Calculated properties

RPBE run on Ge•(Si₂Ge) dangling bond near the relaxed Si0.5Ge0.5(001)/SiO2 boundary, 0.5 Å into the Si0.5Ge0.5 from interface 2, total charge 0, reaction: Ge-H + HCl → Ge-Cl + H2 (remark: one path at one site in one model; the start differs between HSE06 and r2SCAN; not checked against measurements) finished: E_rel of the initial state (ref. charge-neutral passivated site alone and free HCl) = 1.85 eV
RPBE run on SiO2 on Si0.75Ge0.25(001) pseudomorphic to Si, Si dangling bond (backed by two Si and one Ge, a model of the Pb1 centre) near the interface, 1.0 Å into the Si0.75Ge0.25 from interface 1, total charge 0, reaction: Si-H + HCl → Si-Cl + H2 (remark: one path at one site in one model; not checked against measurements) finished: E_rel of the initial state (ref. charge-neutral passivated site alone and free HCl) = 1.44 eV, relative energy of the transition structure (zero: neutral passivated defect alone + gaseous HCl) = 2.49 eV, final-state energy EFS measured from the neutral passivated site and gas-phase HCl at infinite separation = 1.70 eV, ΔE_rxn (separated reactants → separated products) = 0.57 eV